First-principles data

cubic Laves phase Cr2Ti, point defect In_Cr, 1 in every 16 substituted by r2SCAN => lattice constant a 6.885 Å, average distance from the impurity site to the 6 nearest atoms 2.585 Å, relative variation of the volume per atom 3.377 %
AlB2-type yttrium diboride (P6/mmm), point defect Ca_Y, 1 in every 8 substituted by r2SCAN => lattice constant a 3.296 Å, c-axis lattice parameter 3.879 Å, average distance from the impurity site to the 12 nearest atoms 2.733 Å, relative variation of the volume per atom 0.142 %
hexagonal In3P2As (P63mc) by r2SCAN => lattice constant a 4.214 Å, c-axis lattice parameter 20.78 Å, volumetric mass density 5.003 g/cm³, average nearest-neighbour interatomic distance 2.574 Å, shortest interatomic distance 2.563 Å
tetragonal Pt2CaGeSi (P4/nmm) by r2SCAN => lattice constant a 4.279 Å, c-axis lattice parameter 9.869 Å
majindeite (Mo3Mg2O8), point defect Sn_Mg (6-fold site), 1 in every 4 substituted by r2SCAN (remark: doubtful: a label or description may not fit the structure that was computed) => lattice constant a 5.763 Å, c-axis lattice parameter 10.45 Å, average distance from the impurity site to the 6 nearest atoms 2.091 Å, relative variation of the volume per atom 1.439 %
TiMoCN (P-3m1), Nb substituting for Ti (next to 6 N), 1 in 8 by r2SCAN => lattice constant a 2.917 Å, c-axis lattice parameter 11.09 Å, average distance from the impurity site to the 6 nearest atoms 2.209 Å, relative variation of the volume per atom 0.684 %
rhombohedral germanium monotelluride by r2SCAN => lattice constant a 4.186 Å, c-axis lattice parameter 11.08 Å; vs observed: a = 4.156, c = 10.663 Å (rhombohedral, hexagonal axes)
hexagonal GaMnTiC (P63mc) by PBEsol => lattice constant a 2.952 Å, c-axis lattice parameter 12.50 Å
hexagonal Sn2CdMgK4 (P-6m2) by r2SCAN => lattice constant a 5.257 Å, c-axis lattice parameter 12.09 Å
Tl3PO4 (P63), Pb substituting for Tl, 8.33% Pb by r2SCAN => lattice constant a 8.475 Å, c-axis lattice parameter 5.072 Å, average distance from the impurity site to the 3 nearest atoms 2.321 Å, relative variation of the volume per atom -1.398 %
Al2BP2As (I-4m2) by PBEsol => lattice constant a 3.639 Å, c-axis lattice parameter 16.28 Å
orthorhombic Nb2Cs5S4Br9 (Immm) by HSE06 => lattice constant a 7.708 Å, lattice constant b 11.12 Å, c-axis lattice parameter 16.96 Å
trigonal CdPb2STe2 (P-3m1) by HSE06 => lattice constant a 4.381 Å, c-axis lattice parameter 10.66 Å, volumetric mass density 7.630 g/cm³, average nearest-neighbour interatomic distance 3.021 Å, shortest interatomic distance 3.005 Å
monoclinic Pd5Ba2B4 (C2/m), point defect N_B (9-fold site), 1 in every 12 substituted by r2SCAN => lattice constant a 10.39 Å, lattice constant b 5.712 Å, c-axis lattice parameter 7.663 Å, average distance from the impurity site to the 2 nearest atoms 1.427 Å, relative variation of the volume per atom 1.283 %
tetragonal ZnScLa2 (P4mm) by r2SCAN => lattice constant a 3.569 Å, c-axis lattice parameter 8.803 Å, volumetric mass density 5.749 g/cm³, average nearest-neighbour interatomic distance 3.129 Å, shortest interatomic distance 2.854 Å
tetragonal Pd8Sc2Te (P4/mmm), point defect P_Te, 1 in every 4 substituted by r2SCAN => lattice constant a 4.031 Å, c-axis lattice parameter 11.11 Å, average distance from the impurity site to the 8 nearest atoms 2.490 Å, relative variation of the volume per atom -1.832 %
hexagonal Sn3Zr5P (P63/mcm), point defect Pb_Sn, 1 in every 12 substituted by r2SCAN => lattice constant a 8.608 Å, c-axis lattice parameter 5.960 Å, average distance from the impurity site to the 13 nearest atoms 3.247 Å, relative variation of the volume per atom 0.305 %
orthorhombic ruthenium diboride, point defect Ca_Ru, 1 in every 8 substituted by r2SCAN => lattice constant a 2.868 Å, lattice constant b 4.675 Å, c-axis lattice parameter 4.156 Å, average distance from the impurity site to the 8 nearest atoms 2.388 Å, relative variation of the volume per atom 3.662 %
monoclinic Bi2SrO4 (C2/m), point defect Pd_Bi (site 2 of 2), 1 in every 8 substituted by r²SCAN+rVV10 => lattice constant a 18.88 Å, lattice constant b 4.271 Å, c-axis lattice parameter 5.910 Å, average distance from the impurity site to the 4 nearest atoms 1.987 Å, relative variation of the volume per atom -4.250 %
monoclinic Sn2NiCu2Au (C2/m) by r2SCAN => lattice constant a 13.49 Å, lattice constant b 3.844 Å, c-axis lattice parameter 7.835 Å, volumetric mass density 10.54 g/cm³, average nearest-neighbour interatomic distance 2.563 Å, β (conventional cell) 105.9 °
tetragonal barium tin oxide (P4/mmm), point defect In_Sn, -3% equibiaxial strain parallel to (001), In doping level 25% by PBEsol => lattice constant a 4.001 Å, c-axis lattice parameter 4.270 Å, average distance from the impurity site to the 6 nearest atoms 2.096 Å, relative variation of the volume per atom 1.518 %
monoclinic PdMnO4 (C2/m) by r²SCAN+rVV10 (remark: not the ground state) => lattice constant a 10.03 Å, lattice constant b 2.933 Å, c-axis lattice parameter 5.122 Å, volumetric mass density 5.761 g/cm³, average nearest-neighbour interatomic distance 1.921 Å, β (conventional cell) 120.4 °
V2Cr3 (I4/mmm) by r2SCAN => lattice constant a 2.878 Å, c-axis lattice parameter 14.45 Å
trigonal CoFeSi (P-3m1) by PBEsol => lattice constant a 3.899 Å, c-axis lattice parameter 4.807 Å, volumetric mass density 7.498 g/cm³, average nearest-neighbour interatomic distance 2.367 Å, mean bond length at the Fe site for 8-fold coordination 2.410 Å, mean bond length at the Co site for 8-fold coordination 2.385 Å
trigonal GeBi4Te7 (P-3m1), point defect Ti_Ge, 1 in every 4 substituted by r²SCAN+rVV10 => lattice constant a 4.363 Å, c-axis lattice parameter 24.33 Å, average distance from the impurity site to the 6 nearest atoms 2.915 Å, relative variation of the volume per atom -0.165 %
orthorhombic Al2Mg5Ba (Immm), point defect Sr_Ba, x_Sr = 25% by r2SCAN => lattice constant a 4.577 Å, lattice constant b 8.325 Å, c-axis lattice parameter 10.92 Å, average distance from the impurity site to the 4 nearest atoms 3.506 Å, relative variation of the volume per atom -0.931 %
hexagonal Ga2Cu3Sc (P63/mmc), point defect Ti_Sc, 1 in every 6 substituted by r2SCAN => lattice constant a 4.131 Å, c-axis lattice parameter 11.57 Å, average distance from the impurity site to the 14 nearest atoms 2.841 Å, relative variation of the volume per atom -1.158 %
CuCd2GaS4 (Cm) by r2SCAN => lattice constant a 14.67 Å, lattice constant b 3.924 Å, c-axis lattice parameter 6.799 Å
cubic perovskite MoBaO3 (Pm-3m), point defect Na_Ba, x_Na = 7.14% by r2SCAN => lattice constant a 4.028 Å, average distance from the impurity site to the 12 nearest atoms 2.829 Å, relative variation of the volume per atom -0.755 %
tetragonal ordered Mg0.5Zn0.5S (P-4m2), point defect Sb_S, 1 in every 16 substituted by r2SCAN => lattice constant a 3.920 Å, c-axis lattice parameter 5.643 Å, average distance from the impurity site to the 4 nearest atoms 2.662 Å, relative variation of the volume per atom 2.742 %
cubic AlGaGe (F-43m) by r2SCAN => lattice constant a 6.192 Å, volumetric mass density 4.739 g/cm³, average nearest-neighbour interatomic distance 2.681 Å, shortest interatomic distance 2.681 Å
CuTi2O5 (C2/c) by r2SCAN => lattice constant a 10.35 Å, lattice constant b 4.993 Å, c-axis lattice parameter 6.898 Å